HSE06 predicts that ReSn2S2Se4 (space group P3m1) (remark: doubtful: it includes the strain energy of another functional's geometry) has a formation energy per atom of -0.17 eV/atom.

PBEsol predicts that SrNiGeN (space group P4/nmm) has a formation energy per atom of -0.64 eV/atom.

PBEsol gives VMoP2 (space group Pmc21) a formation energy per atom of -0.81 eV/atom.

LDA gives CsKTlTaSe4 (space group I222) (remark: doubtful: it includes the strain energy of another functional's geometry) a formation energy per atom of -0.87 eV/atom.

HSE06 gives B2NP (space group P-4m2) a formation energy per atom of -0.40 eV/atom.

HSE06 gives Ti6Al2O (space group P-3m1) a formation energy per atom of -0.91 eV/atom.

LDA gives GeSc2Te4 (space group R-3m) a formation energy per atom of -0.90 eV/atom.

r2SCAN gives CdZn4S3Se2 (space group R3m) a formation energy per atom of -0.88 eV/atom.

HSE06 gives W3Mo5 (space group P4mm) (remark: doubtful: it includes the strain energy of another functional's geometry) a formation energy per atom of 0.00 eV/atom.

r2SCAN gives TaNb5Te6 (space group P-62m) a formation energy per atom of -0.14 eV/atom.

PET-OMat-S (machine-learned potential) gives Cd4HgSe2Te3 (space group Imm2) a formation energy per atom of -0.45 eV/atom.

r2SCAN gives ZrPtPdMg (space group F-43m) a formation energy per atom of -0.90 eV/atom.

r2SCAN predicts that Zn2GeSiP4 (space group I-42m) has a formation energy per atom of -0.31 eV/atom.

SevenNet-l3i5+D3(BJ) (machine-learned potential) gives Hf2Te2Se5S3 (space group P1) a formation energy per atom of -0.75 eV/atom.

r2SCAN+D3(BJ) gives HfZrTiSSe5 (space group P1) a formation energy per atom of -1.51 eV/atom.

PET-OMAD-S (machine-learned potential) gives Ga5BN6 (space group P3m1) a formation energy per atom of -0.54 eV/atom.